cubic perovskite Br3CaCs (#221) was studied in SCAN, where its calculated electronic band gap equals 5.2 eV.